Calculated properties

With r2SCAN, we obtain for interstitial Cu in wurtzite GaN in P63mc (charge +1) a distance from Cu to N (the 3 nearest N) of 2.00 Å, a stretching force constant between Cu and N (the 3 nearest N) of 6.6 eV/Å², a distance from Cu to Ga (the 3 nearest Ga) of 2.37 Å, a stretching force constant between Cu and Ga (the 3 nearest Ga) of 5.3 eV/Å², a distance from Cu to Ga (the 4th to 6th nearest Ga) of 2.40 Å and a stretching force constant between Cu and Ga (the 4th to 6th nearest Ga) of 4.6 eV/Å².